Computed values

Within r2SCAN meta-GGA, PdInSb (space group P4/nmm) is found to have a density of 8.34 g/cm³, a cohesive energy of 3.37 eV/atom and a states at Fermi level of 0.452 per eV per atom.

Within r2SCAN meta-GGA, Ge2Si (space group P4_2/ncm) is found to have a density of 4.25 g/cm³, an energy above competing phases of 50 meV/atom and a cohesive energy of 4.09 eV/atom.

ScCo4B4 (space group P4_2/nmc) was studied in r2SCAN meta-GGA, where its density equals 6.54 g/cm³, its energy above competing phases equals 3 meV/atom, its cohesive energy equals 5.74 eV/atom and its states at Fermi level equals 0.32 per eV per atom.

BiAs3O6 (space group Pnma) was studied in r²SCAN+rVV10, where its density equals 5.41 g/cm³, its energy above competing phases equals 42 meV/atom and its cohesive energy equals 4.19 eV/atom.

ZnAlSiN3 (space group I-42d) was studied in r²SCAN+rVV10, where its density equals 4.40 g/cm³, its energy above competing phases equals 25 meV/atom and its cohesive energy equals 5.32 eV/atom.

Within r2SCAN meta-GGA, Ag15MoI2F12 (space group C2/m) is found to have a density of 7.22 g/cm³, an energy above competing phases of 301 meV/atom and a cohesive energy of 2.92 eV/atom.

Within r2SCAN meta-GGA, Li2MgGeTe4 (space group Pmn2_1) is found to have a density of 4.12 g/cm³, an energy above competing phases of 12 meV/atom and a cohesive energy of 2.95 eV/atom.

Within r2SCAN meta-GGA, Na3Al2(PO4)3 (space group Ia-3d) is found to have a density of 3.49 g/cm³, an energy above competing phases of 14 meV/atom and a cohesive energy of 5.42 eV/atom.